DFT results

| Crystal | System | Method | Remark | Result |
|---|---|---|---|---|
| unsupported 7-cation-layer Hf0.5Zr0.5O2 (110) slab cleaved from the tetragonal P42/nmc phase | indexed on a 3.6 × 3.6 × 5.2 Å cell, Hf and Zr in alternate planes, bare | HSE06 on r²SCAN+rVV10 geometries | not checked against measurements; the film left that phase as it relaxed, and what it became depends on the search | slab energy in excess of the bulk crystal divided by the total area of both surfaces 1.003 J m-2; absolute value of the vacuum-level discontinuity across the film 0.07 eV |
| freestanding (111)-oriented film of R3-phase HfO2 (5 cation layers thick) | indexed on a 5.1 × 5.1 × 5.1 Å cell, with 2 × (O replaced by 2 F) on each face per 44 Å² cell, faces named by its polarization as cut | r²SCAN on r²SCAN+rVV10 geometries | not checked against measurements; the film left that phase as it relaxed, and what it became depends on the search | slab excess energy over the bulk crystal and isolated HF and H2O at 0 K, divided by the combined area of both faces -0.647 J m-2; formation energy relative to bulk monoclinic P21/c and gas-phase HF and H2O at 0 K 25.7 meV per cation; vacuum level on the side the polarization points toward minus that on the opposite side 0.00 eV |